DFT results

According to r2SCAN+rVV10, one triplet O2 molecule in Si46N32C26H28 model of a-SiCN:H at 21 at% H (energetically preferred site in one glass model, centered 2.49 Å from the nearest atom of the unperturbed network, closest approach O–H at 2.44 Å, guest at rest) (remark: the glass is a bond-switching model; the search can miss sites where the gas takes an electron or reacts; for the intact gas, which may also react with the glass) has a Bader charge of the molecule of -0.06 e, a share of the free molecule's spin that stays on it of 0.98, a bond length in the molecule of 1.228 Å, a largest displacement of an atom of the glass of 0.09 Å and a strain energy of the glass of 0.00 eV. At the transition-state theory on r2SCAN+rVV10 (no better than guessing on published processes) level, the initial uptake of bis(acetylacetonato)dioxomolybdenum with no inhibitor on clean Mo(110) compared with amorphous Ta2O5 with an OH density of 4.7 nm⁻² (P_prec = 10 Pa) (remark: this method missed its lab check on sticking probabilities; first steps on ideal surfaces, not a film's selectivity; one patch of a glass that a learned potential made; the slab has a lower form; this approach missed its lab check on selectivity; uptake on Mo(110) may be too high; uptake on Ta2O5 may be too high) shows a log10 of the uptake rate on Mo(110) over that on Ta2O5 (150 °C) of 0.0, a log10 of the uptake rate on Mo(110) over that on Ta2O5 (250 °C) of 0.0 and a log10 of the uptake rate on Mo(110) over that on Ta2O5 (350 °C) of 0.0. According to rev-vdW-DF2, Ni(acac)2 adsorbed on Al/Ni-terminated NiAl(110) (acac: acetylacetonate) (remark: this method missed its lab check on binding energies) has a harmonic free energy of adsorption at 10 Pa (200 °C) of -0.42 eV, a harmonic free energy of adsorption at 10 Pa (300 °C) of -0.14 eV and a harmonic free energy of adsorption at 10 Pa (400 °C) of 0.13 eV. At the r2SCAN+rVV10 level, Ca-Si co-doped wurtzite AlN with 8.33% Ca and 8.33% Si on the cation sites ((0001) layer biaxially strained by +1%, one Al40Ca4Si4N48 quasirandom cell, no configurational averaging) shows a mean Bader charge of Al of 2.49 e, a mean Bader charge of Ca of 1.43 e, a mean Bader charge of Si of 3.12 e and a mean Bader charge of N of -2.46 e.